HF2⁻-induced rupture of the Si–Si bond in the model SiGe cluster SiF3-Si(SiH3)(GeH3)2 in water, associative pathway, 3 additional explicit waters, etchant concentration 1 mol/L by r2SCAN-D4/SMD//B3LYP-D4 (remark: this method missed its lab check; the vibrations don't confirm a saddle) → Gibbs free energy of the Si–Si-cleavage TS3 relative to the free reactants at 25 °C 10.2 kJ/mol
oxidation of SiF3-CH2SiH3 at its Si-C bond by HO2⁻ ion in water (cluster model of SiC or SiCO), 3 additional explicit water molecules, 1 M etchant, stepwise oxidation by ωB97M-V/C-PCM//B3LYP-D4 (remark: this method missed its lab check; probably too high, as this functional overestimates saddles with a long O-O bond) → Gibbs energy of the third transition state relative to the separated reactants (C-O forms, Si-C breaks, O-O breaks and H transfer, 25 °C) 74.5 kJ/mol
the aqueous cleavage of the Sn-O bond of SnF3-OSi(OH)3 (a cluster model of a silicate of Sn) by F⁻, 3 further explicit waters, etchant at 1 mol/L, a path on which the metal first binds the new group by LC-ωPBE-D3(BJ)/SMD//B3LYP-D4 (remark: this method missed its lab check; no saddle was found, so a constrained structure stands in for it; includes the metal's uptake of water; the metal may hold too few waters; forms with a further bridge, which can be much lower, were left out) → free energy at 25 °C of the third activated complex (cleavage of the Sn-O bond) with the separated reactants taken as zero -87.7 kJ/mol
wet-etch step cleaving the Si-H bond of SiH(GeH3)2-H (SiGe cluster model) with OH⁻ and N(CH3)4⁺ in water, 3 more waters included explicitly, 1 mol dm⁻³ etchant with its components already associated, proceeds associatively by r2SCAN-D4/SMD//B3LYP-D4 (remark: this method missed its lab check; in ωB97M-V/SMD it lies below a neighboring minimum, so is no barrier from that side) → G_rel of the 3rd TS (H transfer, T = 25 °C, zero at separated reactants) 40.1 kJ/mol
Si–Si scission by aqueous NH4⁺/HF2⁻ in SiH(OH)2-SiH3 (Si cluster model), 3 more waters included explicitly, 1 mol dm⁻³ etchant with its components already associated, proceeds associatively by r2SCAN-D4/SMD//B3LYP-D4 (remark: this method missed its lab check; in ωB97M-V/SMD it lies below a neighboring minimum, so is no barrier from that side) → Gibbs free energy change at 25 °C from the separated reactants to the third transition state (3 H transfers) 23.3 kJ/mol